* tetragonal SnAgBa (P4/nmm): r²SCAN unit-cell edge length a 4.948 Å, cell length c 7.786 Å, calculated density 6.341 g/cm³, ⟨d_NN⟩ 3.089 Å, separation of the closest pair of atoms 2.893 Å
* zircon-type ZrSiO4, vanadium-for-Si substitution, on 1 of 8 sublattice sites: PBEsol net magnetic moment of the simulation cell (spin only) 1 Bohr magnetons, largest atomic spin magnetic moment 0.679 Bohr magnetons
* monoclinic Cd5S2SeTe2 (Cm), (010)-oriented surface, 8.7 Å thick: HSE06 E_vac − E_CBM 3.83 eV
* Co5Ta4, (100) film, around 12 Å thick, {110} surface in the parent cubic setting, substitutional Ru on the outermost Co sites: r²SCAN WF 3.99 eV
* Ti4CoAl3 (Cm): HSE06 D(E) averaged from about 0.4 eV below to about 0.4 eV above E_F 0.565 states/eV per atom
* tetragonal MoNb2Si2 (P4/mbm): HSE06 D(E) averaged from about 0.4 eV below to about 0.4 eV above E_F 0.459 states/eV per atom
* trigonal Ba3SeTe2 (P-3m1): HSE06 atomic volume 41.2 Å3/atom
* monoclinic Pb2NaO6I (P2_1/c), N-for-O substitution (site 3 of 3), on 1 of 24 sublattice sites: r2SCAN+rVV10 net magnetic moment of the simulation cell (spin only) 1 Bohr magnetons, largest atomic spin magnetic moment 0.680 Bohr magnetons
* triclinic Y6P3TeSe2 (P-1), Cl-for-P substitution (site 2 of 2), on 1 of 9 sublattice sites: LDA (remark: doubtful: it includes the strain energy of another functional's geometry) substitution energy E_sub 0.45 eV
* tetragonal CoCr2B2 (P4/mbm), (101)-oriented surface, 7.8 Å thick: HSE06 (remark: doubtful: it includes the strain energy of another functional's geometry) surface energy per unit area 3.20 J/m²
* rhombohedral InCu2TlCl6 (R-3), neutral He interstitial, simulation box of 40 atoms: HSE06 theoretical largest eigenvalue gap in the neighborhood of the Fermi level 2.789 eV, theoretical E_LUMO − E_HOMO 2.789 eV
* monoclinic GaAg2S3 (Cc), (010)-oriented surface, 17.9 Å thick: r²SCAN ⟨d_NN⟩ 2.321 Å, z_max − z_min of the slab's atomic positions 16.69 Å, separation of the closest pair of atoms 2.183 Å
* NbW, (111) film, about 7 Å thick: LDA D(E) averaged from about 0.2 eV below to about 0.2 eV above E_F 1.102 states/eV per atom
* monoclinic Ni3NbTi4Ge4 (Pm), neutral Ni antisite on the Ti site (next to 5 Ge), simulation box of 24 atoms: HSE06 D(E) averaged from about 0.4 eV below to about 0.4 eV above E_F 0.492 states/eV per atom
* Pt6AuGa (P4/mmm), neutral Pt vacancy (next to 4 Au and 8 Pt), 32-atom cell: PBEsol D(E) averaged from about 0.4 eV below to about 0.4 eV above E_F 0.877 states/eV per atom
* TiMo5IrAg (Pmm2), neutral Ag vacancy, 32-atom cell, from the pure elements: r2SCAN+SOC (remark: doubtful: it includes the strain energy of another functional's geometry) defect formation enthalpy ΔH_f 1.48 eV